DFT results

crystal; case; method; remark; result
As vacancy carrying 2 added F near the interface of an Al2O3 layer on As-terminated GaAs(001); depth 0.7 Å in the GaAs, upper As-terminated (001) face against Al2O3, interface 1; r2SCAN; "one site in one model; one charge is only metastable; includes a wider rearrangement of the stack; the defect moves or rebonds away from this site; the same calculation in HSE06 missed its lab check"; +1/0 trap level above the GaAs valence band edge 0.89 eV
Ga3-coordinated O that takes the place of an As dangling-bond atom near the interface of HfO2 deposited on GaAs(110); 1.1-Å depth in GaAs relative to interface 2, where the lower (110) face of GaAs meets HfO2; HISS; "one site in one model; a metastable level in HSE06; the defect moves or rebonds away from this site; includes a wider rearrangement of the stack; the carrier is trapped on other atoms nearby; the same calculation in HSE06 missed its lab check"; -1/-2 trap level above the GaAs valence band edge 0.59 eV